First-principles data

At the GGA-PBEsol level, the (11-20) surface of PdCuSn2 (P-3m1) (4.1 Å film) shows a specific surface energy of 1.0 J/m².
At the BEEF-vdW level, the (010) surface of Ba2LaO3 (Immm) (10.6 Å film) (remark: doubtful: it includes the strain energy of another functional's geometry) shows a specific surface energy of 0.3 J/m².
According to r²SCAN, the (111) surface of Ti2Co6B (Fm-3m) (12.5 Å film) (remark: doubtful) has a specific surface energy of 2.7 J/m².
At the HSE06 level, the (0001) surface of MoRu2 (P63/mmc) (6.5 Å film) (remark: doubtful: it includes the strain energy of another functional's geometry) shows a specific surface energy of 2.2 J/m².
At the r²SCAN level, the (010) surface of Ni8ZnSi2 (Immm) (9.3 Å film) shows a specific surface energy of 2.3 J/m².
At the GGA-PBEsol level, the (10-11) surface of ZrTa2Ir2Ga2 (R-3m) (7.4 Å film) shows a specific surface energy of 2.3 J/m².
According to MS0, the (0001) surface of MoGe2 (P6222) (13.5 Å film) (remark: doubtful: it includes the strain energy of another functional's geometry) has a specific surface energy of 1.6 J/m².
At the GGA-PBEsol level, the (10-10) surface of NaIrS2 (P-3m1) (15.7 Å film) shows a specific surface energy of 0.9 J/m².
At the r2SCAN+D4 level, the (100) surface of CdZn2S3 (Imm2) (5.8 Å film) shows a specific surface energy of 0.6 J/m².
According to GGA-PBEsol, the (11-20) surface of YScCu2Ga2 (P-3m1) (8.5 Å film) has a specific surface energy of 1.7 J/m².
At the PBEsol+D3(BJ) level, the (100) surface of α-cristobalite germanium dioxide (12.5 Å film) (remark: doubtful: it includes the strain energy of another functional's geometry) shows a specific surface energy of 0.5 J/m².
At the HSE06 level, the (10-10) surface of SrNiO3 (strontium nickelate) (P63mc) (18.5 Å film) shows a specific surface energy of 0.6 J/m².
At the r²SCAN level, the (101) surface of Ti5Rh4Pd (P4/mmm) (11.5 Å film) shows a specific surface energy of 2.2 J/m².
At the PET-OMat-S (machine-learned potential) level, the (100) surface of GdZnAsO (P4/nmm) (5.9 Å film) shows a specific surface energy of 0.8 J/m².
At the HSE06 level, the (001) surface of CsBH4 (cesium borohydride) (F-43m) (3.6 Å film) shows a specific surface energy of 0.1 J/m².
At the SevenNet-l3i5 (machine-learned potential) level, the (001) surface of FeAsTe (P21/c) (11.2 Å film) shows a specific surface energy of 0.8 J/m².
At the BEEF-vdW level, the (010) surface of Zr2Ta3Ge4 (P21/c) (10.4 Å film) (remark: doubtful: it includes the strain energy of another functional's geometry) shows a specific surface energy of 2.1 J/m².
According to HSE06, the (11-20) surface of InSnSb (R3m) (8.5 Å film) (remark: doubtful: it includes the strain energy of another functional's geometry) has a specific surface energy of 0.3 J/m².
According to r2SCAN+rVV10, the (100) surface of Ti4CoCu3 (I4mm) (8.6 Å film) has a specific surface energy of 2.1 J/m².
At the r2SCAN+D3(BJ)-ATM level, the (010) surface of YbPtGe (Pnma) (6.5 Å film) shows a specific surface energy of 1.6 J/m².
According to r²SCAN, the (110) surface of RuO2 (P42/mnm) (12.6 Å film) has a specific surface energy of 1.4 J/m².
At the HISS level, the (11-20) surface of Cd2Zn3STe4 (R3m) (8.6 Å film) (remark: doubtful: it includes the strain energy of another functional's geometry) shows a specific surface energy of 0.2 J/m².
According to HSE06, the (11-20) surface of InGaF6 (R-3) (10.3 Å film) has a specific surface energy of 0.7 J/m².
At the OFR2 level, the (100) surface of Ca3Ag2F8 (P2/m) (20.0 Å film) (remark: doubtful: it includes the strain energy of another functional's geometry) shows a specific surface energy of 0.3 J/m².
According to SOGGA, the (100) surface of NbRu3 (I4/mmm) (7.7 Å film) (remark: doubtful: it includes the strain energy of another functional's geometry) has a specific surface energy of 3.2 J/m².
According to r²SCAN, the (110) surface of Rh5Pd (P4/mmm) (7.6 Å film) has a specific surface energy of 2.5 J/m².
At the r²SCAN level, the (010) surface of In2Ga2As3Sb (Cm) (8.4 Å film) shows a specific surface energy of 0.5 J/m².
According to HSE06, the (0001) surface of Pd3AuSb8 (R-3) (7.5 Å film) (remark: doubtful: it includes the strain energy of another functional's geometry) has a specific surface energy of 0.9 J/m².
According to PET-MAD-S 1.6 (machine-learned potential), the (110) surface of Ti3GaC (C2/m) (11.8 Å film) has a specific surface energy of 2.6 J/m².
According to HSE12s, the (110) surface of MgAgP (F-43m) (8.6 Å film) (remark: doubtful: it includes the strain energy of another functional's geometry) has a specific surface energy of 0.7 J/m².
According to HSEsol, the (010) surface of SrNi2ZnF8 (Cmmm) (10.5 Å film) (remark: doubtful: it includes the strain energy of another functional's geometry) has a specific surface energy of 0.4 J/m².
According to r2SCAN+rVV10, the (100) surface of TiCo4Ge6 (I-42m) (9.1 Å film) (remark: doubtful: it includes the strain energy of another functional's geometry) has a specific surface energy of 1.8 J/m².